First-principles data

Crystal; Symmetry; System; Method; Remark; Result
4H-silicon carbide; P63mc; Cl(C), 4H polytype, C(h) site, q = +3, no phonon-carrier scattering, defect concentration 1×10²⁰ cm⁻³; r²SCAN + T-matrix and Boltzmann transport; "this method missed its lab check on dopants that give free carriers; the defect's scattering is probably a little low"; "mean phonon-defect scattering rate (2 THz) 0.19 ns⁻¹; mean phonon-defect scattering rate (3 THz) 1.1 ns⁻¹; mean phonon-defect scattering rate (4 THz) 4.3 ns⁻¹; mean phonon-defect scattering rate (6 THz) 83 ns⁻¹; mean phonon-defect scattering rate (8 THz) 160 ns⁻¹; mean phonon-defect scattering rate (12 THz) 95 ns⁻¹"
ZnInGaO4; R3m; P on O's site, ordered model, (3 Ga + 1 Zn)-coordinated O site, charge -1, no free-carrier scattering, 1e20 defects/cm³; r²SCAN + T-matrix and Boltzmann transport; "this method missed its lab check on dopants that give free carriers; the defect's scattering is probably a little low; the real, disordered material conducts heat much less well"; "mean phonon-defect scattering rate (0.5 THz) 0.093 ns⁻¹; mean phonon-defect scattering rate (1 THz) 2.3 ns⁻¹; mean phonon-defect scattering rate (1.5 THz) 30 ns⁻¹; mean phonon-defect scattering rate (2 THz) 200 ns⁻¹; mean phonon-defect scattering rate (3 THz) 84 ns⁻¹; mean phonon-defect scattering rate (4 THz) 79 ns⁻¹"
alpha-alumina; R-3c; Na(Al), q = -2, defect density 1×10²⁰ cm⁻³, without phonon-carrier scattering; r²SCAN + T-matrix and Boltzmann transport; "this method missed its lab check on dopants that give free carriers; the defect's scattering is probably a little low"; "mean phonon-defect scattering rate (2 THz) 0.36 ns⁻¹; mean phonon-defect scattering rate (3 THz) 1.8 ns⁻¹; mean phonon-defect scattering rate (4 THz) 6.2 ns⁻¹; mean phonon-defect scattering rate (6 THz) 57 ns⁻¹; mean phonon-defect scattering rate (8 THz) 110 ns⁻¹; mean phonon-defect scattering rate (12 THz) 150 ns⁻¹"
gallium arsenide (GaAs); -; Ru(Ga), q = +1, defect density 1×10²⁰ cm⁻³, without phonon-carrier scattering; r²SCAN + T-matrix and Boltzmann transport; "this method missed its lab check on dopants that give free carriers; the defect's scattering is probably a little low"; "mean phonon-defect scattering rate (0.5 THz) 0.0080 ns⁻¹; mean phonon-defect scattering rate (1 THz) 0.12 ns⁻¹; mean phonon-defect scattering rate (1.5 THz) 0.85 ns⁻¹; mean phonon-defect scattering rate (2 THz) 5.6 ns⁻¹; mean phonon-defect scattering rate (3 THz) 18 ns⁻¹; mean phonon-defect scattering rate (4 THz) 9.1 ns⁻¹"
gallium nitride (GaN); -; Na(Ga), q = -2, defect density 1×10²⁰ cm⁻³, without phonon-carrier scattering; r²SCAN + T-matrix and Boltzmann transport; "this method missed its lab check on dopants that give free carriers; the defect's scattering is probably a little low"; "mean phonon-defect scattering rate (1 THz) 0.14 ns⁻¹; mean phonon-defect scattering rate (1.5 THz) 0.67 ns⁻¹; mean phonon-defect scattering rate (2 THz) 2.1 ns⁻¹; mean phonon-defect scattering rate (3 THz) 11 ns⁻¹; mean phonon-defect scattering rate (4 THz) 41 ns⁻¹; mean phonon-defect scattering rate (6 THz) 32 ns⁻¹"
silicon (Si); -; In(Si), q = -1, defect density 1×10²⁰ cm⁻³, without phonon-carrier scattering; PBEsol (partly with r²SCAN force constants) + T-matrix and Boltzmann transport; the same calculation in r2SCAN missed its lab check on dopants that give free carriers; "mean phonon-defect scattering rate (1 THz) 0.52 ns⁻¹; mean phonon-defect scattering rate (1.5 THz) 6.0 ns⁻¹; mean phonon-defect scattering rate (2 THz) 220 ns⁻¹; mean phonon-defect scattering rate (3 THz) 61 ns⁻¹; mean phonon-defect scattering rate (4 THz) 86 ns⁻¹; mean phonon-defect scattering rate (6 THz) 80 ns⁻¹"
rutile tin dioxide; -; Al(Sn), q = -1, defect density 1×10²⁰ cm⁻³, without phonon-carrier scattering; r²SCAN + T-matrix and Boltzmann transport; "this method missed its lab check on dopants that give free carriers; the defect's scattering is probably a little low"; "mean phonon-defect scattering rate (1.5 THz) 0.90 ns⁻¹; mean phonon-defect scattering rate (2 THz) 2.8 ns⁻¹; mean phonon-defect scattering rate (3 THz) 14 ns⁻¹; mean phonon-defect scattering rate (4 THz) 41 ns⁻¹; mean phonon-defect scattering rate (6 THz) 82 ns⁻¹; mean phonon-defect scattering rate (8 THz) 95 ns⁻¹"
monoclinic hafnium oxide; -; C(O), three-coordinate oxygen site, charge state -2, defect density 1 × 10^20 cm^-3, without electron-phonon scattering; r²SCAN + T-matrix and Boltzmann transport; "this method missed its lab check on dopants that give free carriers; the defect's scattering is probably a little low; the host's anharmonic force constants fit less well than usual"; "mean phonon-defect scattering rate (1.5 THz) 3.0 ns⁻¹; mean phonon-defect scattering rate (2 THz) 14 ns⁻¹; mean phonon-defect scattering rate (3 THz) 63 ns⁻¹; mean phonon-defect scattering rate (4 THz) 53 ns⁻¹; mean phonon-defect scattering rate (6 THz) 64 ns⁻¹; mean phonon-defect scattering rate (8 THz) 93 ns⁻¹"
MgO; Fm-3m; N on O's site, charge -1, no free-carrier scattering, 1e20 defects/cm³; HSE06 (partly with r²SCAN force constants) + T-matrix and Boltzmann transport; "the same calculation in r2SCAN missed its lab check on dopants that give free carriers; the defect's scattering is probably a little low"; "mean phonon-defect scattering rate (2 THz) 0.0051 ns⁻¹; mean phonon-defect scattering rate (3 THz) 0.10 ns⁻¹; mean phonon-defect scattering rate (4 THz) 0.62 ns⁻¹; mean phonon-defect scattering rate (6 THz) 6.2 ns⁻¹; mean phonon-defect scattering rate (8 THz) 34 ns⁻¹; mean phonon-defect scattering rate (12 THz) 67 ns⁻¹"
cubic diamond (carbon); -; W(i), uncharged defects, concentration 1×10^20 cm^-3; r²SCAN + T-matrix and Boltzmann transport; this method missed its lab check; "mean phonon-defect scattering rate (4 THz) 46 ns⁻¹; mean phonon-defect scattering rate (6 THz) 1000 ns⁻¹; mean phonon-defect scattering rate (8 THz) 130 ns⁻¹; mean phonon-defect scattering rate (12 THz) 79 ns⁻¹; mean phonon-defect scattering rate (16 THz) 180 ns⁻¹; mean phonon-defect scattering rate (24 THz) 170 ns⁻¹"
wurtzite BeO; P63mc; interstitial Li, charge +1, no free-carrier scattering, 1e20 defects/cm³; PBEsol (partly with r²SCAN force constants) + T-matrix and Boltzmann transport; "the same calculation in r2SCAN missed its lab check on dopants that give free carriers; the defect's scattering is probably a little low"; "mean phonon-defect scattering rate (3 THz) 0.13 ns⁻¹; mean phonon-defect scattering rate (4 THz) 0.44 ns⁻¹; mean phonon-defect scattering rate (6 THz) 2.4 ns⁻¹; mean phonon-defect scattering rate (8 THz) 8.4 ns⁻¹; mean phonon-defect scattering rate (12 THz) 69 ns⁻¹; mean phonon-defect scattering rate (16 THz) 96 ns⁻¹"
β-Ga2O3; C2/m; vacancy on O's site, threefold (two tetrahedral Ga neighbors) O site, neutral, 1e20 defects/cm³; PBEsol (partly with r²SCAN force constants) + T-matrix and Boltzmann transport; "the same calculation in r2SCAN missed its lab check; a lower structure may have been missed; this charge state may not be the stable one"; "mean phonon-defect scattering rate (1.5 THz) 0.97 ns⁻¹; mean phonon-defect scattering rate (2 THz) 4.0 ns⁻¹; mean phonon-defect scattering rate (3 THz) 43 ns⁻¹; mean phonon-defect scattering rate (4 THz) 44 ns⁻¹; mean phonon-defect scattering rate (6 THz) 74 ns⁻¹"